{"compound": "Br2PtS", "space_group": "#115", "method": "GGA-PBE", "net spin moment [μ_B/atom]": 0.00}
{"compound": "rubidium calcium chloride", "space_group": "#148", "method": "r²SCAN", "clamped-ion permittivity ε_∞ computed with the r2SCAN functional": 2.39}
{"compound": "Fe8P", "space_group": "#148", "system": "transition: Curie", "method": "PBE force theorem, Monte Carlo", "T_C (magnetic force theorem) [K]": 1159}
{"compound": "tantalum tetratelluride", "space_group": "#124", "method": "r2SCAN+rVV10", "mass density [g cm⁻³]": 7.80, "ΔE vs. competing phases [meV atom⁻¹]": 17, "cohesive energy per atom [eV atom⁻¹]": 3.95, "D(E_F) [per eV per atom]": 0.28}
{"compound": "CaCo2As2", "space_group": "I4/mmm", "method": "r²SCAN", "bulk elastic modulus [GPa]": 92}
{"compound": "cubic sodium selenoantimonate", "method": "HSE", "enthalpy of formation [eV atom⁻¹]": -0.82}
{"compound": "Mo2PV", "space_group": "#131", "method": "r²SCAN", "bulk elastic modulus [GPa]": 255}
{"compound": "lithium beryllium phosphate", "space_group": "#82", "method": "an optimally tuned hybrid", "calculated bandgap energy [eV]": 10.81}
{"compound": "EuH6Mg2", "space_group": "#123", "method": "r2SCAN+U, with Eu²⁺ and U = 5 eV", "r2SCAN+U energy of the lowest unoccupied 4f state [eV]": 10.8, "r2SCAN+U energy of the highest occupied 4f state [eV]": 0.6}
{"compound": "Ca2Pb", "space_group": "Fm-3m", "method": "r²SCAN", "enthalpy of formation [eV atom⁻¹]": -0.70, "expt.": "Ca2Pb (Pnma): formation enthalpy -51.5 kcal/mol (298 K)"}
{"compound": "ScHfAsTe", "space_group": "R3m", "method": "r²SCAN", "modulus of rigidity [GPa]": 60, "Young modulus [GPa]": 148}
{"compound": "silica", "space_group": "#122", "method": "GGA-PBE", "mass density [g cm⁻³]": 2.29, "ΔE vs. competing phases [meV atom⁻¹]": 26, "cohesive energy per atom [eV atom⁻¹]": 6.36, "expt.": "SiO2 (phase not stated): density 2.66 g/cm³ (298 K), cohesive energy 6.43 eV per atom (heats of formation)"}